First-principles data

| Compound | Symmetry | Functional | Lowest zone-centre optic mode frequency (negative when imaginary) [cm⁻¹] |
|---|---|---|---|
| trigonal CaScCu2Sn2 | P-3m1, No. 164 | r2SCAN | 64.94 |